Q: What does rev-vdW-DF2 give for silicon incorporated on the arsenic sublattice in lautite (CuAsS) (No. 62) (substituted fraction x = 1/8)?
A: The density of states within about 0.4 eV of the Fermi level is 0.193 states/eV per atom.

Q: What does PBEsol give for an atomically thin sheet of Br3 Cl3 Cr1 V1?
A: The largest spin moment on one atom is 2.893 μB.

Task: estimate the PBE result for the (110) facet of WGe2 (tungsten digermanide) (No. 139) (7.0 Å thick film).
Answer: surface energy 1.59 J/m²

Q: What does RPBE give for a Cu3Au-type TiZn3(111) slab (4.5 Å thick film) (remark: doubtful)?
A: The density of states within about 0.2 eV of the Fermi level is 0.703 states/eV per atom.

Q: What does PBEsol give for the (11-20) facet of NiGe (nickel germanide) (No. 166) (9.8 Å thick film)?
A: The work function is 4.68 eV.

Task: estimate the PBEsol result for a neutral O vacancy (2-fold site) in MgV2O6 (C2/m) (27-atom cell).
Answer: net spin moment of the cell 2 μB

Task: estimate the PBE+D3(BJ) result for an atomically thin sheet of In2 S1 Se1 (No. 164) (2 monolayers).
Answer: electron affinity 4.83 eV

Q: What does PBE give for tellurium incorporated on the bromine sublattice in CsBr (cesium bromide) (No. 139) (-1.5% biaxial strain in the (001) plane, 1/16 doping)?
A: The net spin moment of the cell is 1 μB.

Task: estimate the r2SCAN result for β-germanium nitride.
Answer: volume 12.3 Å³ per atom

Q: What does r2SCAN give for the (010) surface of LiC (Immm) (4.8 Å film)?
A: The electron affinity is 2.31 eV.

Task: estimate the PW91 result for hexagonal NiSe (P63/mmc).
Answer: density of states within about 0.4 eV of the Fermi level 0.681 states/eV per atom

Q: What does PBE give for Ga substituting for Si in Si (R-3m) (under -2.4% of biaxial strain in the (111) plane, 1 in 32) (remark: doubtful)?
A: The substitution energy is 0.69 eV.

Task: estimate the PBEsol result for MgSiO3 (magnesium metasilicate) (No. 12).
Answer: bulk modulus 171 GPa
Measurements on MgSiO3 (orthorhombic perovskite, Pnma) find a bulk modulus of 245 GPa (Brillouin spectroscopy).

Task: estimate the r2SCAN result for a rock-salt strontium oxide(110) slab (5.4 Å thick film).
Answer: electron affinity 1.38 eV
Measurements on SrO (Fm-3m) find an electron affinity of 1 eV.

Q: What does LDA give for a neutral vacancy on the nitrogen sublattice (site 1 of 3) in Al1 Ga5 N5 P1 (No. 146) (24-atom simulation cell) (remark: doubtful)?
A: The net spin moment of the cell is 0.000 μB and the largest spin moment on one atom is 0.000 μB.

Q: What does PBEsol give for neutral interstitial nitrogen in WC-type niobium nitride (36-atom simulation cell)?
A: The largest shift of a host atom is 0.684 Å.

Q: What does PBE give for As1 In3 N1 Sb1 (No. 156)?
A: The density of states within about 0.4 eV of the Fermi level is 0.191 states/eV per atom.

Task: estimate the r2SCAN result for a Hf1 N2 Zr1(11-20) slab (No. 187) (6.3 Å thick film).
Answer: work function 3.94 eV

Task: estimate the PBE0@PBE result for a matlockite-type BaFCl(100) slab (No. 129) (4.3 Å thick film).
Answer: calculated band gap 7.51 eV

Q: What does optB86b-vdW give for a Cd3 S2 Se1(010) slab (No. 44) (12.6 Å thick film)?
A: The calculated band gap is 1.20 eV.

Task: estimate the PET-OMAD-S (machine-learned potential) result for an epsilon-manganese(0001) slab (4.0 Å thick film).
Answer: surface energy 3.04 J/m²

Task: estimate the SCAN result for Cd2 Hg2 Se1 Te3 (No. 8) (remark: doubtful: it includes the strain energy of another functional's geometry).
Answer: energy of mixing from Cd4SeTe3 and Hg4SeTe3 in the Cm structure 3.243 meV/atom

Task: estimate the mBJ result for C4 Ca1 Cd3 O12 (No. 2).
Answer: electron effective mass 0.86 electron masses

Task: estimate the PBE+D3(BJ) result for an atomically thin sheet of S2 Se2 Ta1 W1 (No. 8) (2 monolayers).
Answer: cleavage energy 0.60 J/m²

Q: What does PBE give for an As2 Ga5 P3(100) slab (No. 119) (5.9 Å thick film)?
A: The electron affinity is 4.81 eV.

Q: What does PBE give for nitrogen incorporated on the oxygen sublattice (site 3 of 3) in Ta2O5 (tantala) (No. 65) (10% N-doped, under +0.8% (001) epitaxial strain)?
A: The net spin moment of the cell is 1 μB and the largest spin moment on one atom is 0.463 μB.

Task: estimate the PBEsol result for a Cd1 Mg2 O6 Zn3(10-10) slab (No. 157) (5.0 Å thick film).
Answer: calculated smallest direct gap 1.858 eV

Task: estimate the PBE result for O6 Pb1 S2 Sr1 (No. 6).
Answer: formation energy -1.75 eV per atom

Task: estimate the PBEsol result for the (11-20) surface of In2AsSb (P3m1) (6.7 Å film).
Answer: surface energy 0.44 J/m²

Task: estimate the SevenNet-l3i5 (machine-learned potential) result for a neutral vacancy on the scandium sublattice (site 1 of 3) in In1 N7 Sc6 (No. 12) (relative to the pure elements, supercell of 28 atoms).
Answer: formation energy 7.62 eV

Task: estimate the PBE result for a NiAs-type scandium monotelluride(10-10) slab (3.5 Å thick film) (remark: doubtful: it includes the strain energy of another functional's geometry).
Answer: surface energy 0.61 J/m²

Q: What does HSEsol give for an atomically thin sheet of GeSb2Te4 (GST124) (No. 160) (1 ML)?
A: The calculated band gap is 0.44 eV.